formula, system, method, remark, quadrupole coupling C_Q of ⁷¹Ga [MHz], field-gradient asymmetry η
amorphous InGaZnO₄ with a low mass density of 5.24 g cm⁻³, "Ga atom (neighbours O at 1.81, 1.85, 1.86 and 1.87 Å; nearest metal Zn at 2.99 Å; 2.36 Å from the defect) at interstitial H (charge +1; as a hydroxyl; nearest metals Ga at 2.4 Å, Zn at 2.4 Å, In at 3.1 Å, Ga at 3.3 Å and Ga at 3.3 Å)", DFT (r2SCAN), such values missed their lab check; a learned potential made the glass, -14.3, 0.77